{"compound": "hexagonal Pd3Ni3Ge2Si", "space_group": "P-62m, No. 189", "system": "(10-10)-oriented surface, slab thickness = 16.1 Å", "method": "DFT (r2SCAN)", "specific surface energy [J/m²]": 1.57}
{"compound": "tetragonal Pd3ZnIn2", "space_group": "P4/mmm, No. 123", "system": "(101)-oriented surface, slab thickness = 12.0 Å", "method": "r²SCAN+SOC", "remark": "doubtful: it includes the strain energy of another functional's geometry", "specific surface energy [J/m²]": 1.31}
{"compound": "MgZn2Te3", "space_group": "Cc", "system": "(010) surface, 6.6 Å film", "method": "DFT (PBEsol)", "specific surface energy [J/m²]": 0.37}
{"compound": "BaCd2", "space_group": "Imma", "system": "(110) surface, 4.4 Å film", "method": "PET-MAD-S 1.6 (machine-learned potential)", "specific surface energy [J/m²]": 0.63}